Simulation summary

Formula, System, Functional, Remark, Result
first transition state in the aqueous cleavage of the Si-O bond of Si(OSiH3)2(OH)-OH (a cluster model of SiO2) by F⁻ with NH4⁺, "3 further explicit waters, etchant at 1 mol/L, its parts already together, associative path; at this point: Si-F forms", B3LYP-D4/C-PCM, -, silicon–oxygen separation along the bond to the leaving group 1.657 Å; magnitude of the imaginary wavenumber 121 1/cm; Si···F distance for the bond being formed 2.083 Å; bond angle between the attacking and departing groups 83 degrees
silver adatom on rhodium (111), -, transition-state theory on RPBE with PBEsol's prefactor, "the same calculation in r2SCAN+rVV10 missed its lab check on barriers; only a scale, as the barrier is under 3 kT", "surface-diffusion hop rate per path, lowest-barrier direction, 25 °C 9.1e+10 s⁻¹; surface-diffusion hop rate per path, lowest-barrier direction, 100 °C 1.6e+11 s⁻¹; surface-diffusion hop rate per path, lowest-barrier direction, 250 °C 2.9e+11 s⁻¹; surface-diffusion hop rate per path, lowest-barrier direction, 400 °C 4e+11 s⁻¹"
"reactant-side complex (gas-phase ligand exchange, PtF₆ + SiH₂Cl₂ → PtHF₅ + SiHCl₂F)", spin multiplicity 3, ωB97X-D3(BJ), -, scissile Pt–F bond distance 1.86 Å; Mayer bond order of the Pt–F bond broken in the reaction 0.85; scissile Si–H bond distance 1.47 Å; Mayer bond order of the Si–H bond broken in the reaction 0.94; Pt-H internuclear distance for the bond formed in going from reactants to products 3.95 Å; MBO(Pt–H) for the bond formed during the reaction 0.00
"GaN:As (wurtzite, 2.08% of anion sites substituted)", "mechanically free, Ga₄₈N₄₇As cell, homogeneous polarity inversion along the layered hexagonal pathway", r2SCAN meta-GGA, not checked against measurements, "switching barrier Eb 495.6 meV per formula unit; energy of the polarization-reversed state with respect to the starting state, for a fixed dopant arrangement 0.0 meV per formula unit; half of the polarisation reversal 2P_s along the c-axis 132.1 μC cm⁻²"